First-principles data

Formula, Functional, Interatomic distance from lanthanum to the sulfur atom of the leaving ligand in the reactant [Å], Total Wiberg-Mayer bond index to the leaving ligand, Relaxed force constant (1/compliance constant) of the scissile bond [N/m], net charge on the dissociating ligand in the undissociated reactant from Bader analysis [e], "Bond snapping energy (electronic, unrelaxed fragments) [kJ/mol]"
gas-phase reaction LaCp2(SH) → LaCp2 + SH, PBE0-D3(BJ), 2.733, 0.97, 115, -0.69, 398
gas-phase reaction LaCp2(SMe) → LaCp2 + SMe, PBE0-D3(BJ), 2.720, 0.86, 123, -0.67, 372